Simulation summary

Compound; Space group; Case; Method; Remark; Result
extra O atom at an interstitial site near the amorphous La₂O₃/amorphous SiO₂ interface; -; distance to interface 1 = 3.2 Å, in a-La₂O₃, local coordination 4 La + 1 O at q = +2, 4 La at q = -2; r²SCAN; "one site in one model; includes a wider rearrangement of the stack; the defect moves or rebonds away from this site; not converged with the cell's size; its depth differs with its charge; the same calculation in HSE06 missed its lab check"; defect level (+2/-2) above EV of a-La₂O₃ 0.81 eV
indium zinc oxide (amorphous, 1 In per 5 Zn); -; "O atom (bonded to 4 Zn; 1.80 Å from the defect) at interstitial H (charge -1; as a hydroxyl; nearest metals Zn at 2.5 Å, Zn at 2.5 Å, Zn at 2.6 Å, Zn at 2.7 Å and In at 2.9 Å)"; HSE06 on r2SCAN geometries; "such values missed their lab check; a learned potential made the glass; it may ionize in a larger cell; metals trap two of the electrons, and in HSE06 such forms are almost never as stable as charge +1; includes a lasting rearrangement of the glass"; ¹⁷O QCC (C_Q) -2.25 MHz
CH₃CH₂CH₂(ads) → CH₃CH₂CH(ads) + H(ads) on Al-terminated D023-ZrAl₃(110); -; -; harmonic transition-state theory on rev-vdW-DF2; this method missed its lab check on barriers; "decadic logarithm of the forward rate coefficient in s⁻¹ at 200 °C 0.6; decadic logarithm of the forward rate coefficient in s⁻¹ at 300 °C 2.7; decadic logarithm of the forward rate coefficient in s⁻¹ at 400 °C 4.2; log10(k_rev/s⁻¹) at 300 °C, per site at unit coverages 0.9"
one additional Ge atom in an amorphous SiOₓ network with x = 1.5; -; net charge 0, mean of the cells; HSE06 on r2SCAN geometries; "not checked against measurements; the glass is a bond-switching model; an electronic state is unsure"; barrier to diffuse 10 Å from its lowest-energy site 2.50 eV
antiferrodistortive strontium titanate; -; Os incorporated on the Ti sublattice (OsTi), spin state with total moment 2 μB for defect charge +2 and 3 μB for defect charge +1; HSE06 + one-dimensional multiphonon theory; "the carrier changes its orbital on the way; depends on the cell's size; may include a distortion of the host itself; other routes probably dominate; such values missed their lab check badly, and real capture can be far faster"; "direct nonradiative multiphonon electron capture cross section at T = 300 K, initial charge state +2 1.1e-18 cm²; direct nonradiative multiphonon electron capture cross section at T = 150 K, initial charge state +2 6.5e-19 cm²; direct nonradiative multiphonon electron capture cross section at T = 450 K, initial charge state +2 2.8e-18 cm²; nonradiative electron capture coefficient at 300 K, direct multiphonon emission, for a center initially in charge state +2 1.3e-11 cm³/s; thermal activation energy of σn near 300 K, electron capture at q = +2 0.05 eV"
gallium zinc oxide (amorphous, 2 Ga per 1 Zn); -; "Ga atom (neighbours O at 1.83, 1.87 and 1.92 Å; H at 1.65 Å; nearest metal Ga at 3.09 Å; 1.62 Å from the defect) at an O vacancy holding one H (charge -1; as H on metal; the missing O was bonded to 2 Ga and 2 Zn; nearest metals Ga at 1.6 Å, Ga at 2.1 Å, Zn at 2.4 Å, Zn at 3.3 Å and Zn at 3.4 Å)"; HSE06 on r2SCAN geometries; "such values missed their lab check; a learned potential made the glass; metals trap two of the electrons; includes a lasting rearrangement of the glass"; "C_Q(⁷¹Ga) 13.2 MHz; EFG tensor asymmetry 0.85"
amorphous In-Ga-Zn-O (In:Ga:Zn = 2:1:1); -; "H atom (of a hydroxyl; nearest O at 0.966 and 2.12 Å; its O has In at 2.12 Å (which has 6 O), In at 2.12 Å (6 O)) at interstitial H (charge +1; as a hydroxyl; nearest metals In at 2.5 Å, In at 2.5 Å, Ga at 2.5 Å, Ga at 2.5 Å and In at 2.9 Å)"; r²SCAN; "such values missed their lab check, which had only other elements; a learned potential made the glass"; "²H quadrupole coupling C_Q (eQV_zz/h) 0.294 MHz; EFG tensor asymmetry 0.03"
SiH₂CH₃/Si-terminated Mo₃Si(110) with an F precoverage of 17.7 nm⁻²; -; surface cell area 1.35 nm²; rev-vdW-DF2; "the surface itself rearranges; the layer rearranges into a higher form than its reference, and a lower one may exist; an adsorbed state may be short-lived"; "net Bader charge of the adsorbate 0.39 e; ΔΦ (after minus before adsorption) -0.53 eV; highest harmonic wavenumber of the adsorbate 3033 cm⁻¹"
adsorbate-free TiN(100); -; one impact of a neutral 5 eV H atom, normally incident, impact parameters 1.08 Å (N, at the top) and 1.12 Å (Ti, 0.2 Å below the top), 0 K, depth zero at the highest host atom, positive inward, negative outward; r2SCAN molecular dynamics; "one trajectory, not a mean; leaves out the loss to the electrons, which may be larger"; "projectile–nearest-atom separation at 0.3 fs 2.83 Å; projectile–nearest-atom separation at 2.2 fs 2.26 Å; projectile–nearest-atom separation at 4.1 fs 1.77 Å; projectile–nearest-atom separation at 6 fs 1.35 Å; projectile–nearest-atom separation at 8.7 fs 1.06 Å; projectile–nearest-atom separation at 11.2 fs 0.92 Å"
V₂AlC (vanadium aluminum carbide); P6₃/mmc; vacancy-mediated Zn diffusion, on the Al sublattice, in a pair with one Al vacancy; RPBE on r2SCAN geometries; the same calculation in r2SCAN missed its lab check; activation energy of diffusion at a fixed vacancy concentration 0.77 eV
Ge (germanium); -; Bi-H pair (Bi(Ge)–Hᵢ), expt. lattice, Q = 0; r²SCAN; "such values missed their lab check; one k-point can split like atoms by about 0.3 eV"; "initial-state Ge 2p core-level binding energy shift relative to the pristine crystal for an atom 0.7 Å from the defect center -0.46 eV; Ge 2p ΔBE (initial state, defective minus perfect crystal, 3-atom average at 2.5 Å from the defect center) -0.11 eV; Ge 2p ΔBE (initial state, defective minus perfect crystal, 3-atom average at 4.0 Å from the defect center) -0.09 eV; Ge 2p ΔBE (initial state, defective minus perfect crystal, 3-atom average at 4.3 Å from the defect center) 0.00 eV; Ge 2p ΔBE (initial state, defective minus perfect crystal, 3-atom average at 4.6 Å from the defect center) 0.00 eV; initial-state Ge 2p core-level binding energy shift relative to the pristine crystal for an atom 4.8 Å from the defect center 0.01 eV"
Mo (molybdenum); Im3̄m; Si_Mo + H_i defect complex, 108-atom host supercell; r²SCAN; not checked against measurements; Eb of the most stable configuration found (Eb > 0 for attraction) 0.040 eV